orthorhombic GeS (Pnma) by r²SCAN+D4 => bulk modulus B0 30 GPa; vs measured: bulk modulus 40.7 GPa (alpha-SnS type)
AlTiO₃ (C2) by r²SCAN+U => bulk modulus B0 223 GPa
pyrite-type PtP2 (Pa-3) by r2SCAN meta-GGA => bulk modulus B0 192 GPa
Ti₅Sn₃O (P6₃/mcm) by r²SCAN+rVV10 => bulk modulus B0 133 GPa
B₅CN₄ (Immm) by r2SCAN meta-GGA => bulk modulus B0 120 GPa
La₄GeI₅ (C2/m) by r²SCAN+rVV10 => bulk modulus B0 26 GPa
CoAl₄ (Cmmm) by r2SCAN meta-GGA => bulk modulus B0 118 GPa
K3LiBr4 (R-3c) by r²SCAN+rVV10 => bulk modulus B0 17 GPa
LuSc₃Ir₄ (Im3̄m) by r2SCAN meta-GGA => bulk modulus B0 175 GPa
Ag₃Sn₂Ge₃As₆ (I4̄3m) by r2SCAN meta-GGA => bulk modulus B0 60 GPa
BaAg₈ (Cmcm) by DFT (PBEsol) => bulk modulus B0 69 GPa
PbCoSiO₄ (P2₁) by r²SCAN+U => bulk modulus B0 58 GPa
BiCuO₂ (C2/c) by r²SCAN+U => bulk modulus B0 31 GPa
BaYbMg₃F₁₀ (P2₁/c) by r2SCAN meta-GGA => bulk modulus B0 76 GPa
Tl2AgAl3Si3O12 (Cc) by r2SCAN meta-GGA => bulk modulus B0 30 GPa
Fe₃Te (Pmmn) by r2SCAN meta-GGA => bulk modulus B0 39 GPa
Ba₄SrSn₅O₁₅ (P4/mmm) by r²SCAN+rVV10 => bulk modulus B0 165 GPa
Na₃F₂ (R3̄m) by r2SCAN meta-GGA => bulk modulus B0 29 GPa
LiDy2Si2 (P4/mbm) by DFT (PBEsol) => bulk modulus B0 74 GPa
Cu3ZnO4 (P-43n) by r²SCAN+U => bulk modulus B0 180 GPa
Pd₅Si₃ (Amm2) by r2SCAN meta-GGA => bulk modulus B0 158 GPa
Cs₂PbCl₂F₂ (I4/mmm) by r²SCAN+rVV10 => bulk modulus B0 28 GPa
MnFeAl4N6 (R3m) by DFT (PBEsol) => bulk modulus B0 207 GPa
BaMg2Si2O7 (Pnma) by r2SCAN meta-GGA => bulk modulus B0 63 GPa
MgHg₂ZnTe₄ (I4̄2m) by r²SCAN+rVV10 => bulk modulus B0 44 GPa
Ti₄Fe₅Sb₄ (P4̄3m) by r2SCAN meta-GGA => bulk modulus B0 122 GPa
Ca₆Ta₇N₁₄ (P6₃/m) by r2SCAN meta-GGA => bulk modulus B0 204 GPa
Cd₃ZnS₄ (I4̄2m) by r2SCAN meta-GGA => bulk modulus B0 65 GPa
LiCaZn12 (Fm-3c) by DFT-LDA => bulk modulus B0 94 GPa
CmMnCo2Sn2 (P-3m1) by r2SCAN meta-GGA => bulk modulus B0 87 GPa
CoSc₃O₆ (R3̄) by r2SCAN meta-GGA => bulk modulus B0 196 GPa
MnAl2GeO6 (R3) by r²SCAN+U => bulk modulus B0 222 GPa